Simulation summary

r2SCAN run on alpha-Al2O3 in R-3c, La on Al's site next to interstitial H, charge -1 (remark: such values missed their lab check) finished: initial-state O 1s core-level binding energy shift relative to the pristine crystal for an atom 1.7 Å from the defect center = -1.20 eV, initial-state O 1s core-level binding energy shift relative to the pristine crystal for an atom 1.9 Å from the defect center = -1.13 eV, initial-state O 1s core-level binding energy shift relative to the pristine crystal for an atom 2.4 Å from the defect center = -0.47 eV, initial-state contribution to the O 1s XPS binding-energy shift from the pristine crystal, averaged over 2 atoms 2.5 Å from the defect centre = -0.74 eV, initial-state O 1s core-level binding energy shift relative to the pristine crystal for an atom 2.8 Å from the defect center = -0.50 eV, initial-state O 1s core-level binding energy shift relative to the pristine crystal for an atom 3.2 Å from the defect center = -0.80 eV
r2SCAN run on tetragonal GeO2, pair made of As substituting for Ge and the H interstitial, charge 0 (remark: such values missed their lab check) finished: initial-state O 1s core-level binding energy shift relative to the pristine crystal for an atom 3.4 Å from the defect center = -0.10 eV, initial-state Ge 2p core-level binding energy shift relative to the pristine crystal for an atom 3.8 Å from the defect center = -0.12 eV, initial-state O 1s core-level binding energy shift relative to the pristine crystal for an atom 4.5 Å from the defect center = 0.29 eV, initial-state Ge 2p core-level binding energy shift relative to the pristine crystal for an atom 5.8 Å from the defect center = -0.21 eV
r2SCAN run on ordered Hf0.5Zr0.5O2 in Pc, pair made of C substituting for O and the H interstitial, polar orthorhombic phase, Hf and Zr in alternate (001) planes, charge -1, on the O site with 2 Hf at 2.12 to 2.24 Å and 2 Zr at 2.15 to 2.26 Å (remark: such values missed their lab check) finished: initial-state O 1s core-level binding energy shift relative to the pristine crystal for an atom 3.2 Å from the defect center = -0.15 eV, initial-state O 1s core-level binding energy shift relative to the pristine crystal for an atom 3.6 Å from the defect center = -0.13 eV, initial-state O 1s core-level binding energy shift relative to the pristine crystal for an atom 4.8 Å from the defect center = -0.26 eV
r2SCAN run on monoclinic ZrO2, pair made of C substituting for O and Cl substituting for O, charge -1, on the O site with 4 Zr at 2.15 to 2.27 Å and the O site with 3 Zr at 2.05 to 2.16 Å (remark: such values missed their lab check) finished: initial-state O 1s core-level binding energy shift relative to the pristine crystal for an atom 3.3 Å from the defect center = -0.10 eV, initial-state O 1s core-level binding energy shift relative to the pristine crystal for an atom 3.9 Å from the defect center = -0.24 eV, initial-state O 1s core-level binding energy shift relative to the pristine crystal for an atom 4.0 Å from the defect center = -0.09 eV, initial-state O 1s core-level binding energy shift relative to the pristine crystal for an atom 5.2 Å from the defect center = -0.40 eV
r2SCAN run on wurtzite ZnO in P63mc, N on O's site next to Sn on Zn's site, charge +1 (remark: such values missed their lab check) finished: initial-state O 1s core-level binding energy shift relative to the pristine crystal for an atom 2.5 Å from the defect center = 1.27 eV, initial-state contribution to the O 1s XPS binding-energy shift from the pristine crystal, averaged over 2 atoms 2.6 Å from the defect centre = 1.30 eV, initial-state O 1s core-level binding energy shift relative to the pristine crystal for an atom 3.0 Å from the defect center = 0.48 eV, initial-state contribution to the O 1s XPS binding-energy shift from the pristine crystal, averaged over 3 atoms 3.4 Å from the defect centre = 0.32 eV, initial-state contribution to the O 1s XPS binding-energy shift from the pristine crystal, averaged over 2 atoms 3.8 Å from the defect centre = 0.24 eV, initial-state contribution to the O 1s XPS binding-energy shift from the pristine crystal, averaged over 2 atoms 4.0 Å from the defect centre = 0.23 eV
r2SCAN run on alpha-quartz SiO2 in P3_221, pair made of Hf substituting for Si and an O interstitial, charge 0 (remark: such values missed their lab check) finished: initial-state O 1s core-level binding energy shift relative to the pristine crystal for an atom 2.9 Å from the defect center (higher value of 2 inequivalent site types at that distance) = 0.28 eV, initial-state Si 2p core-level binding energy shift relative to the pristine crystal for an atom 2.9 Å from the defect center = -0.28 eV, initial-state O 1s core-level binding energy shift relative to the pristine crystal for an atom 3.0 Å from the defect center = 0.02 eV, initial-state O 1s core-level binding energy shift relative to the pristine crystal for an atom 3.4 Å from the defect center = 0.11 eV, initial-state O 1s core-level binding energy shift relative to the pristine crystal for an atom 3.7 Å from the defect center = 0.05 eV, initial-state Si 2p core-level binding energy shift relative to the pristine crystal for an atom 3.9 Å from the defect center = 0.08 eV
r2SCAN run on bixbyite In2O3 in Ia-3, Al on In's site next to C on O's site, charge +2, on the In site with 6 O at 2.13 to 2.23 Å (remark: such values missed their lab check) finished: initial-state O 1s core-level binding energy shift relative to the pristine crystal for an atom 3.5 Å from the defect center (higher value of 2 inequivalent site types at that distance) = 0.80 eV, initial-state O 1s core-level binding energy shift relative to the pristine crystal for an atom 3.8 Å from the defect center = 0.90 eV, initial-state O 1s core-level binding energy shift relative to the pristine crystal for an atom 4.0 Å from the defect center = 0.65 eV
r2SCAN run on monoclinic HfO2 in P21/c, Ir on Hf's site, charge -3 (remark: such values missed their lab check) finished: initial-state O 1s core-level binding-energy shift relative to the perfect crystal (single atom 2.0 Å from the defect center, lower value of the 2 inequivalent sites at that distance) = -0.48 eV, initial-state O 1s core-level binding energy shift relative to the pristine crystal for an atom 2.0 Å from the defect center (higher value of 2 inequivalent site types at that distance) = -0.42 eV, initial-state O 1s core-level binding-energy shift relative to the perfect crystal (single atom 2.1 Å from the defect center, lower value of the 2 inequivalent sites at that distance) = -0.43 eV, initial-state O 1s core-level binding energy shift relative to the pristine crystal for an atom 2.1 Å from the defect center (higher value of 2 inequivalent site types at that distance) = -0.30 eV, initial-state O 1s core-level shift (CLS, binding-energy scale) from the perfect lattice for one atom in the shell 3.1 Å from the defect center, ranked 3rd of the shell's 3 site classes by decreasing value = -1.19 eV, O 1s BE(defective) − BE(pristine), initial state only, single atom, 2nd highest value of 3 kinds of site at 3.1 Å from the defect centre = -1.13 eV
r2SCAN run on cuprite Cu2O, pair made of Cl substituting for O and an O vacancy, charge +1 (remark: such values missed their lab check) finished: initial-state O 1s core-level binding energy shift relative to the pristine crystal for an atom 3.5 Å from the defect center = 0.52 eV, initial-state O 1s core-level binding energy shift relative to the pristine crystal for an atom 4.3 Å from the defect center = 0.18 eV, initial-state O 1s core-level binding energy shift relative to the pristine crystal for an atom 4.4 Å from the defect center = 0.21 eV
r2SCAN run on ZnGaInO4 in P2/m, Ga interstitial, Ga and Zn ordered in rows, charge +3 (remark: such values missed their lab check; metastable, as the same atoms form a lower defect) finished: initial-state O 1s core-level binding-energy shift relative to the perfect crystal (single atom 1.5 Å from the defect center, lower value of the 2 inequivalent sites at that distance) = 1.28 eV, initial-state O 1s core-level binding energy shift relative to the pristine crystal for an atom 1.5 Å from the defect center (higher value of 2 inequivalent site types at that distance) = 1.49 eV, initial-state O 1s core-level binding energy shift relative to the pristine crystal for an atom 2.1 Å from the defect center = 1.24 eV, initial-state O 1s core-level binding energy shift relative to the pristine crystal for an atom 2.7 Å from the defect center = 1.09 eV, initial-state O 1s core-level binding energy shift relative to the pristine crystal for an atom 2.9 Å from the defect center = 1.28 eV, initial-state O 1s core-level binding-energy shift relative to the perfect crystal (single atom 3.0 Å from the defect center, lower value of the 2 inequivalent sites at that distance) = 0.97 eV
r2SCAN run on beta-Ga2O3 in C2/m, pair made of S substituting for O and an O vacancy, charge 0, on the O site with 3 Ga at 1.84 to 1.94 Å (remark: such values missed their lab check) finished: initial-state O 1s core-level binding energy shift relative to the pristine crystal for an atom 2.6 Å from the defect center = -0.22 eV, initial-state O 1s core-level binding energy shift relative to the pristine crystal for an atom 3.1 Å from the defect center = -0.18 eV, initial-state O 1s core-level binding energy shift relative to the pristine crystal for an atom 3.2 Å from the defect center = 0.30 eV, initial-state O 1s core-level binding energy shift relative to the pristine crystal for an atom 3.3 Å from the defect center = -0.22 eV, initial-state O 1s core-level binding energy shift relative to the pristine crystal for an atom 3.7 Å from the defect center = 0.15 eV, average initial-state O 1s core-level shift (CLS, binding-energy scale) from pristine bulk for 2 atoms in the shell 3.8 Å from the defect center, lower in value of the shell's 2 environments = -0.17 eV
r2SCAN run on anatase TiO2 in I41/amd, F on O's site next to a vacancy of Ti, charge -3 (remark: such values missed their lab check) finished: initial-state contribution to the O 1s XPS binding-energy shift from the pristine crystal, averaged over 2 atoms 2.1 Å from the defect centre = -0.35 eV, initial-state contribution to the O 1s XPS binding-energy shift from the pristine crystal, averaged over 2 atoms 2.5 Å from the defect centre = -0.55 eV, average initial-state O 1s core-level shift (CLS, binding-energy scale) from pristine bulk for 3 atoms in the shell 3.1 Å from the defect center, lower in value of the shell's 2 environments = -0.20 eV, initial-state O 1s core-level binding energy shift relative to the pristine crystal for an atom 3.1 Å from the defect center (higher value of 2 inequivalent site types at that distance) = -0.16 eV, initial-state O 1s core-level binding energy shift relative to the pristine crystal for an atom 3.5 Å from the defect center = -0.76 eV, initial-state contribution to the O 1s XPS binding-energy shift from the pristine crystal, averaged over 2 atoms 3.8 Å from the defect centre = -0.32 eV